Calculated properties

InBSBr<sub>4</sub> (F-43m) was studied in PBE, where its formation energy per atom equals -0.05 eV per atom.